Computed values

In experiments on AlAs (F-43m), the electronic permittivity is 8.2 (zinc-blende). When zinc-blende AlAs (F-43m) is calculated with DFT (r2SCAN), the ε<sub>∞</sub> (r2SCAN) is 8.20.

We ran DFT (r2SCAN) on Ga<sub>3</sub>Sb(NO<sub>2</sub>)<sub>4</sub>(NO<sub>3</sub>)<sub>16</sub> (I-4) and found that its ε<sub>∞</sub> (r2SCAN) is 2.33.

We ran DFT (r2SCAN) on La6WO12 (R-3) and found that its ε<sub>∞</sub> (r2SCAN) is 4.38.

In experiments on ZnSiP2 (I-42d), the electronic permittivity is 9.26 (in the basal plane, 300 K, infrared reflectivity). We ran DFT (r2SCAN) on chalcopyrite ZnSiP<sub>2</sub> (I-42d) and found that its ε<sub>∞</sub> (r2SCAN) is 9.49.

When ordered Ga<sub>0.25</sub>Al<sub>0.75</sub>As (I-43m) is calculated with DFT (r2SCAN), the ε<sub>∞</sub> (r2SCAN) is 8.91.

When MgAl<sub>2</sub>SiN<sub>4</sub> (I-42m) is calculated with DFT (r2SCAN), the ε<sub>∞</sub> (r2SCAN) is 4.22.

We ran DFT (r2SCAN) on SrLuCuS3 (Cmcm) and found that its ε<sub>∞</sub> (r2SCAN) is 6.05.

When Cd2AuAlS4 (Fmm2) is calculated with DFT (r2SCAN), the ε<sub>∞</sub> (r2SCAN) is 5.60.

When ordered W<sub>0.875</sub>Mo<sub>0.125</sub>Se<sub>2</sub> (P-6m2) is calculated with DFT (r2SCAN), the ε<sub>∞</sub> (r2SCAN) is 11.86.

We ran DFT (r2SCAN) on Mg2SeS (R-3m) and found that its ε<sub>∞</sub> (r2SCAN) is 5.33.

When calcium cadmium zinc selenide (Ca<sub>2</sub>CdZn<sub>2</sub>Se<sub>5</sub>) (I-4m2) is calculated with DFT (r2SCAN), the ε<sub>∞</sub> (r2SCAN) is 5.20.

We ran DFT (r2SCAN) on Y<sub>2</sub>O<sub>2</sub>Te (I4/mmm) and found that its ε<sub>∞</sub> (r2SCAN) is 6.30.

We ran DFT (r2SCAN) on Ca2Bi2O5 (P-1) and found that its ε<sub>∞</sub> (r2SCAN) is 4.44.

We ran DFT (r2SCAN) on calcium aluminum niobium oxide (Ca<sub>2</sub>AlNbO<sub>6</sub>) (Fm-3m) and found that its ε<sub>∞</sub> (r2SCAN) is 4.25.

When Sn2O3 (R-3) is calculated with DFT (r2SCAN), the ε<sub>∞</sub> (r2SCAN) is 4.37.

We ran DFT (r2SCAN) on BaSb<sub>2</sub>O<sub>4</sub> (C2/m) and found that its ε<sub>∞</sub> (r2SCAN) is 3.71.

We ran DFT (r2SCAN) on strontium magnesium phosphide (SrMg<sub>2</sub>P<sub>2</sub>) (P-3m1) and found that its ε<sub>∞</sub> (r2SCAN) is 6.82.

We ran DFT (r2SCAN) on ordered ZnTe<sub>0.2</sub>Se<sub>0.8</sub> (I-4m2) and found that its ε<sub>∞</sub> (r2SCAN) is 6.75.

When silver bismuth chloride (AgBiCl<sub>4</sub>) (C2/c) is calculated with DFT (r2SCAN), the ε<sub>∞</sub> (r2SCAN) is 3.55.

When silver platinum selenide (AgPt<sub>2</sub>Se<sub>4</sub>) (P2/m) is calculated with DFT (r2SCAN), the ε<sub>∞</sub> (r2SCAN) is 16.44.

We ran DFT (r2SCAN) on Y3Cu3Sb4 (I-43d) and found that its ε<sub>∞</sub> (r2SCAN) is 22.53.

When yttrium molybdenum oxide (Y<sub>2</sub>MoO<sub>6</sub>) (C2/c) is calculated with DFT (r2SCAN), the ε<sub>∞</sub> (r2SCAN) is 4.37.

We ran DFT (r2SCAN) on Ag<sub>2</sub>HgSiTeSe<sub>3</sub> (Cm) and found that its ε<sub>∞</sub> (r2SCAN) is 9.50.

When CdGa2SnAs4 (I-42m) is calculated with DFT (r2SCAN), the ε<sub>∞</sub> (r2SCAN) is 13.61.

We ran DFT (r2SCAN) on Ga<sub>8</sub>Te<sub>12</sub>S<sub>3</sub> (C2/c) and found that its ε<sub>∞</sub> (r2SCAN) is 14.74.

When ordered CdTe<sub>0.25</sub>S<sub>0.75</sub> (R3m) is calculated with DFT (r2SCAN), the ε<sub>∞</sub> (r2SCAN) is 6.50.

When zirconium tin oxide (ZrSn<sub>4</sub>O<sub>10</sub>) (P-1) is calculated with DFT (r2SCAN), the ε<sub>∞</sub> (r2SCAN) is 4.16.

When Rb2AgNbSe4 (Fddd) is calculated with DFT (r2SCAN), the ε<sub>∞</sub> (r2SCAN) is 4.59.

When silver bismuth selenide (Ag<sub>3</sub>BiSe<sub>4</sub>) (P2<sub>1</sub>/c) is calculated with DFT (r2SCAN), the ε<sub>∞</sub> (r2SCAN) is 15.06.

As measured, MgAl2O4 (Fd-3m) has an electronic permittivity of 3 (square of refractive index). When MgAl<sub>2</sub>O<sub>4</sub> spinel (Fd-3m) is calculated with DFT (r2SCAN), the ε<sub>∞</sub> (r2SCAN) is 2.90.

When calcium lead oxide (Ca<sub>2</sub>PbO<sub>4</sub>) (Pbam) is calculated with DFT (r2SCAN), the ε<sub>∞</sub> (r2SCAN) is 4.26.

When HfTeO<sub>5</sub> (Cc) is calculated with DFT (r2SCAN), the ε<sub>∞</sub> (r2SCAN) is 4.43.